Simulation summary

a fit to the RPA's screening (on r2SCAN's bands) predicts that LiNdSe₂ in No. 166 has a screening wavenumber of 1.19 Å⁻¹.